When Bi2AuO5 (P4/ncc) is calculated with DFT-r2SCAN, the interband ε2 (0.5 eV) is 9.0, the interband ε2 (0.75 eV) is 6.8, the interband ε2 (1 eV) is 5.4, the interband ε2 (1.25 eV) is 3.2, the interband ε2 (1.5 eV) is 4.8 and the interband ε2 (2 eV) is 2.8.
We ran DFT-r2SCAN on monoclinic La3GaSi (P2_1/m) and found that its interband ε2 (0.5 eV) is 81, its interband ε2 (0.75 eV) is 55, its interband ε2 (1 eV) is 41, its interband ε2 (1.25 eV) is 33, its interband ε2 (1.5 eV) is 26 and its interband ε2 (2 eV) is 19.
When orthorhombic Ca3Pd2Ag2 (Cmmm) is calculated with DFT-r2SCAN, the interband ε2 (3 eV) is 5.6 and the interband ε2 (5 eV) is 4.0.
When tetragonal La9Mg5Ni4 (P4/mmm) is calculated with DFT-r2SCAN, the interband ε2 (0.5 eV) is 94, the interband ε2 (0.75 eV) is 63, the interband ε2 (1 eV) is 35, the interband ε2 (1.25 eV) is 29, the interband ε2 (1.5 eV) is 23 and the interband ε2 (2 eV) is 17.